Computed values

formula & system & theory & remark & reaction energy Er for occupying the vacant O site from ½Cl2 (charge state going from 0 to +1, electron chemical potential at the CBM, negative if downhill) [eV] & reaction energy Er for occupying the vacant O site from ½Cl2 (charge state going from +2 to +1, electron chemical potential at the CBM, negative if downhill) [eV] \\
\hline
one Cl atom replacing one O atom in a-InGaZnO4 & at an O site originally bonded to Zn at 1.96 Å, In at 2.03 Å, In at 2.08 Å & HISS & a learned potential made the glass; not checked against measurements; one site in one model & -1.52 & -2.30 \\